Simulation summary

HSE06@PBE gives GaNbO4 (gallium niobate) (C2/m) a calculated band gap of 5.60 eV.

DFT (LDA) gives the (100) surface of LaFe2Si2 (I4/mmm) (6.1 Å film) (remark: doubtful) a mean density of states in a window of roughly ±0.2 eV centred on EF of 1.383 states/eV per atom.